hybrid DFT (HSE06) gives CaCdNb4O12 (C2/m) (-1% uniaxial strain along [010]) a longest Nb–X distance (X = first-shell neighbor) of 1.985 Å and an avg. transverse strain ε_T of 0.373 %.
DFT (r2SCAN) predicts that TaNbB3 (Amm2) (uniaxial [010] strain of +1.5%) has a longest Nb–X distance (X = first-shell neighbor) of 2.547 Å and an avg. transverse strain ε_T of -0.365 %.
DFT (r2SCAN) gives Nb11Ru (Immm) (uniaxial [010] strain of -3%) a longest Nb–X distance (X = first-shell neighbor) of 3.372 Å and an avg. transverse strain ε_T of 1.078 %.
DFT (r2SCAN) gives Nb4Al (Fmmm) (+0.75% uniaxial strain along [001]) a longest Nb–X distance (X = first-shell neighbor) of 3.396 Å and an avg. transverse strain ε_T of -0.222 %.